Simulation summary

formula & case & theory & remark & Hf 4f7/2 core-level shift with respect to the substrate line [eV] & initial-state contribution to the Hf 4f7/2 core-level shift relative to the substrate peak [eV] & Hf 4f7/2 XPS shift due to final-state effects, measured from the substrate's own peak [eV] \\
\hline
hydroxyl-covered monoclinic HfO2(-111) with OH densities of 2.3 nm⁻² (terminal) and 2.3 nm⁻² (bridging) & surface Hf atom (bonded to 6 O, and to Br of the adsorbate; 1.8 Å below the adsorbate-free surface's top heavy atom) beside the adsorbed product of the step O-H* + O-HfBr3* → (O)2HfBr2* + HBr (earlier: HfBr4 binds at O-H and loses Br as HBr), coverage 0.76 per nm² & r2SCAN ΔSCF on r2SCAN+rVV10 geometries & its lab check passed, but had no case like this; the product may have lower forms; less sure for a transition metal in a compound & 0.09 & 0.10 & -0.01 \\